Computed values

Within r²SCAN+D3(BJ), a two-dimensional crystal of SnW2S4Se2 (Cm, monoclinic) (1 monolayer) is found to have a formation energy of -0.4 eV/atom.
Ti2HfMoC4 (titanium hafnium molybdenum carbide) (C2/m, monoclinic) was studied in DFT-PBEsol, where its bulk modulus B equals 284 GPa.
Within DFT-HSE06, the intermetallic La3Pt3Ni(100) surface (Imm2, orthorhombic) (4.0 Å thin film) is found to have an electron work function of 2.8 eV.
An antimony-on-lead substitution in HPb2PF10 (P-1, triclinic) (1 out of 4) was studied in DD-RSH-CAM, where its theoretical gap between the highest occupied and lowest unoccupied levels equals 4.502 eV and its total spin moment m_s of the cell equals 1 μ_B.
Within DFT-HSE06, the (110) surface of BeZnTe2 (I-42d) (8.3 Å film) is found to have a VBM depth below vacuum of 5.8 eV.
Neutral gadolinium on the copper site in Gd2CuO4 (gadolinium copper oxide) (Cmce, orthorhombic) (simulation box of 28 atoms) was studied in DFT-r2SCAN, where its mean density of states in a window of roughly ±0.4 eV centred on E_F equals 0.061 states/eV per atom, its spin polarisation of the electronic states near the Fermi level equals 2.71 %, its total spin moment m_s of the cell equals 63 μ_B and its max. atomic spin moment m_s equals 6.913 μ_B.
Within PET-OMAD-S (machine-learned potential), the intermetallic BaZnIn4(110) surface (Cmcm, orthorhombic) (4.5 Å thin film) is found to have a specific surface energy of 0.6 J m-2.
Within HISS, the (001) face of Ca3FeN3 (calcium iron nitride) (Cmcm, orthorhombic) (7.4 Å thin film) is found to have a magnetization M of 0.4 Bohr magnetons per atom.